Simulation summary

We ran r2SCAN+rVV10, against HSE06's band edges on the H interstitial in ordered Hg0.5Cd0.5Te (space group #115) and found that its formation energy of interstitial H⁺ with the Fermi level at the valence band maximum is 1.07 eV. We ran r2SCAN+rVV10, against HSE06's band edges on the H interstitial in ZnHg2Se3 (space group #9) and found that its formation energy of interstitial H⁺ with the Fermi level at the valence band maximum is 0.66 eV. When the H interstitial in half-Heusler SnAuSc is calculated with r2SCAN, against HSE06's band edges, the formation energy of interstitial H⁺ with the Fermi level at the valence band maximum is 1.87 eV. When interstitial H in TlAgS (space group Pnma) is calculated with r2SCAN, against HSE06's band edges, the formation energy of interstitial H⁺ with the Fermi level at the valence band maximum is 0.51 eV. When interstitial H in skutterudite CoAs3 (space group Im-3) is calculated with r2SCAN, against HSE06's band edges, the formation energy of interstitial H⁺ with the Fermi level at the valence band maximum is 1.74 eV. When the H interstitial in SnHgAg2TeS3 (space group #8) is calculated with r2SCAN+rVV10, against HSE06's band edges, the formation energy of interstitial H⁺ with the Fermi level at the valence band maximum is 0.51 eV. When the H interstitial in CdHg2Te3 (space group #9) is calculated with r2SCAN+rVV10, against HSE06's band edges, the formation energy of interstitial H⁺ with the Fermi level at the valence band maximum is 1.10 eV. We ran r2SCAN, against HSE06's band edges on interstitial H in Zr6O11 (space group Pmm2) and found that its formation energy of interstitial H⁺ with the Fermi level at the valence band maximum is -0.95 eV. When interstitial H in β-SnS (space group Cmcm) is calculated with r2SCAN+rVV10, against HSE06's band edges, the formation energy of interstitial H⁺ with the Fermi level at the valence band maximum is 1.20 eV. We ran r2SCAN+rVV10, against HSE06's band edges on the H interstitial in HgAg2GeTeSe3 (space group #8) and found that its formation energy of interstitial H⁺ with the Fermi level at the valence band maximum is 0.90 eV. When the H interstitial in Sc2MgTe4 (space group #227) is calculated with the study of a defect (r2SCAN+rVV10, against HSE06's band edges), the formation energy of interstitial H⁺ with the Fermi level at the valence band maximum is 1.13 eV and the energy of formation of the defect with the Fermi energy at the gap centre, in the growth limit that favours it is 1.70 eV. We ran r2SCAN, against HSE06's band edges on the H interstitial in In2ZnAg2S5 (space group #8) and found that its formation energy of interstitial H⁺ with the Fermi level at the valence band maximum is 0.30 eV. When interstitial H in Cu2CdSnSe3S (space group Cm) is calculated with r2SCAN, against HSE06's band edges, the formation energy of interstitial H⁺ with the Fermi level at the valence band maximum is 0.93 eV. When the H interstitial in Hg3SeS2 (space group #9) is calculated with r2SCAN+rVV10, against HSE06's band edges, the formation energy of interstitial H⁺ with the Fermi level at the valence band maximum is 0.34 eV. We ran r2SCAN+rVV10, against HSE06's band edges on the H interstitial in PtOsSb6 (space group #12) and found that its formation energy of interstitial H⁺ with the Fermi level at the valence band maximum is 0.82 eV. When the H interstitial in SnHgCu2TeS3 (space group #8) is calculated with r2SCAN, against HSE06's band edges, the formation energy of interstitial H⁺ with the Fermi level at the valence band maximum is 0.85 eV. We ran r2SCAN, against HSE06's band edges on the H interstitial in SnHgCuAgSe4 (space group #82) and found that its formation energy of interstitial H⁺ with the Fermi level at the valence band maximum is 0.95 eV.